Calculated properties

bare (010) surface of NiSi (space group Pnma, b < a and b < c), surface Ni atom (bonded to 5 Si, and to Al of the adsorbate; 0.1 Å below the adsorbate-free surface's top heavy atom) beside intact adsorbed AlEt3, coverage = 0.89/nm2; PBEsol ΔSCF on r2SCAN+rVV10 geometries (remark: its lab check passed, but had no case like this; the thin slab distorts; the surface is metastable, as it has a lower form; at best metastable, as a reacted form is lower); Ni 2p3/2 binding energy shift relative to the substrate peak: -0.53 eV